An N atom (bonded to N) of intact adsorbed N2O on amorphous HfO2 with 6.7 F per nm² (coverage 0.84 per nm²) was studied in r²SCAN+rVV10 (remark: one small patch, and a learned potential made the glass; the surface is metastable, as it has a lower form), where its bond length d(N-N) equals 1.12 Å and its height along the surface normal, measured from the adsorbate-free slab's topmost heavy atom equals 1.0 Å.
Within r²SCAN+rVV10, an N atom (bonded to N and O, and to Cu of the surface) of intact adsorbed N2O on bare Cu(100) (coverage 0.99 per nm²) (remark: at best metastable, as a reacted form is lower) is found to have a bond length d(N-N) of 1.26 Å, a N-O bond distance of 1.32 Å, a N(adsorbate)-Cu(surface) bond distance of 2.02 Å and a height along the surface normal, measured from the adsorbate-free slab's topmost heavy atom of 1.7 Å.
N on O's site next to N on O's site in rhombohedral LaAlO3 (R-3c) (charge +3, C1 symmetry) was studied in PBEsol at r²SCAN's lattice, where its N-N bond distance at the defect site equals 1.194 Å.